When LiZnN (space group #82) is calculated with DFT (r2SCAN), the net magnetic moment is 0.0 μB/atom. We ran r2SCAN+rVV10 on Ca2Y2Te5 (space group #164) and found that its net magnetic moment is 0.0 μB/atom. When NaLiO (space group #139) is calculated with r2SCANh, the net magnetic moment is 0.0 μB/atom. When Heusler Ru2TiGa is calculated with DFT (r2SCAN), the net magnetic moment is 0.0 μB/atom. When MgSiF6 (space group Fm-3m) is calculated with r2SCAN0, the net magnetic moment is 0.0 μB/atom. When Ba2VO4 (space group #139) is calculated with r2SCAN+U+rVV10, the net magnetic moment is 0.0 μB/atom. When MnGeO3 (space group Pnna) is calculated with r2SCAN+U, the net magnetic moment is 0.0 μB/atom. We ran r2SCAN+rVV10 on KReO4 (space group #141) and found that its net magnetic moment is 0.0 μB/atom. When K7Sr2Ni (space group C2/m) is calculated with DFT (r2SCAN), the net magnetic moment is 0.0 μB/atom. We ran DFT (r2SCAN) on Ba2InOsO6 (space group Fm-3m) and found that its net magnetic moment is 0.0 μB/atom. We ran DFT (r2SCAN) on MoB (space group #187) and found that its net magnetic moment is 0.0 μB/atom. We ran DFT (r2SCAN) on RbCu2F7 (space group P2/c) and found that its net magnetic moment is 0.0 μB/atom. We ran DFT (r2SCAN) on HfRuSi (space group #189) and found that its net magnetic moment is 0.0 μB/atom. We ran r2SCAN+rVV10 on Ca2Ni5Ga (space group #164) (remark: the magnetic order is undecided) and found that its net magnetic moment is 0.1 μB/atom. We ran r2SCAN+rVV10 on BaHgS2 (space group #26) and found that its net magnetic moment is 0.0 μB/atom. When K2PdBr2F2 (space group Pmm2) is calculated with r2SCAN+rVV10, the net magnetic moment is 0.0 μB/atom. We ran rev-vdW-DF2 on rucklidgeite (PbBi2Te4) (space group #166) and found that its net magnetic moment is 0.0 μB/atom. We ran r2SCAN+U+rVV10 on CoSb2O3Br2 (space group P-1) and found that its net magnetic moment is 0.0 μB/atom. We ran r2SCAN+D4 on NbO2F (space group Pma2) and found that its net magnetic moment is 0.0 μB/atom. When TlLuF6 (space group #187) is calculated with r2SCAN+rVV10, the net magnetic moment is 0.0 μB/atom. We ran DFT (r2SCAN) on Sr2Sc2(B2O5)(BO3)2 (space group #2) and found that its net magnetic moment is 0.0 μB/atom. We ran hybrid DFT (HSE06) on HfO2 (space group P-43m) and found that its net magnetic moment is 0.0 μB/atom. When monoclinic Na2CO3 is calculated with DFT (PBE), the net magnetic moment is 0.0 μB/atom. We ran DFT (r2SCAN) on LiCo3Rh4 (space group #187) and found that its net magnetic moment is 1.1 μB/atom.